Computed values

antipolar orthorhombic (Pbca) HfO2 with La on 6.25% of the cation sites and compensating vacancies on 1.56% of the O sites, with the dopants filling adjacent cation planes in turn, normal to the polar phase's c axis (stress-free, Hf30La2O63 cell) was studied in DFT (r2SCAN) (remark: not checked against measurements), where its smallest pseudocubic lattice constant equals 5.041 Å, its pseudocubic lattice parameter bpc, with apc ≤ bpc ≤ cpc equals 5.100 Å and its max(apc, bpc, cpc) equals 5.253 Å.
a 5-atom cluster of iridium on an α-cristobalite SiO2(101) slab terminated with 4.9 single silanols nm⁻² (unreacted with the surface) was studied in DFT-PBEsol (remark: the same calculation in r2SCAN+rVV10 missed its lab check; may include a change of the surface itself; rests on an intact structure that is metastable against reacting with the surface; the flat form isn't level), where its energy of the heaped or upright form less the flat-lying form equals 0.07 eV.
an extra O atom in amorphous TaC (mean over cells, without zero-point energy) was studied in DFT (r2SCAN) (remark: not checked against measurements; the glass itself settled at a site, which makes this unsure; a most stable site has a host atom moved to another place, and a lower one may have been missed; for H in metallic glasses such barriers are mostly above the measured ones; a learned potential made the glass), where its energy barrier to diffusion E_diff equals 3.44 eV.
Within r2SCAN-D4//ωB97X-D3(BJ), the gas-phase dissociative ionization e⁻ + AlMe2(tBu) → AlMe2⁺ + tBu + 2 e⁻ (remark: not checked against measurements) is found to have a thermochemical threshold at 0 K of 8.86 eV.
Within hybrid DFT (HSE06), B replacing Ga (B_Ga) in ZnInGaO4 (indium gallium zinc oxide) (R3m) (ordered supercell, defect charge +2, B displaced from the lattice site after relaxation) is found to have a B–O distance (5th nearest O among the neighbors of B and of its original site) of 2.35 Å and a longitudinal spring constant between boron and its 5th nearest oxygen atom among the neighbors of its relaxed and initial positions of 1.9 eV/Å².
Be replacing Zr (Be_Zr) in monoclinic zirconium dioxide (P2_1/c) (q = -2) was studied in DFT (r2SCAN) (remark: such values missed their lab check, which had only other elements), where its Zr 3d binding-energy shift from the defect-free crystal in the initial-state approximation (average of 2 atoms 3.9 Å from the defect center) equals -0.49 eV.
Within DFT (r2SCAN), the 90° partial dislocation of Shockley type in GaSb (gallium antimonide) (F-43m) (Burgers vector 1/6⟨112⟩, line along ⟨110⟩, glide plane (111), core structure: glide set, with the double-period reconstruction, dipole array with cores 21 Å apart) (remark: not checked against measurements) is found to have a θ_min at the Ga core of 91 deg, an upper limit of the bond-angle range at the Ga core of 135 deg, a min. ΔV_Voronoi/V_bulk, Ga core of -5.5 % and an upper limit of the per-atom Voronoi volume change with respect to the perfect crystal, Ga core of 6.9 %.
S at the asymmetric 52.2° grain boundary (3 -4 0)/(2 -11 10) (Σ75) in CsCl-type RuAl (lowest arrangement found, 3.0 solute atoms per nm²) was studied in DFT (r2SCAN) (remark: not checked against measurements; the solute changed the boundary's structure), where its mean energy change per solute atom on segregation from its lowest-energy site in bulk RuAl (negative if trapped) equals -3.96 eV.